First-principles data

## Cu₇Zn (No. 10)
PET-OMAD-S (machine-learned potential) results
bulk modulus: 145 GPa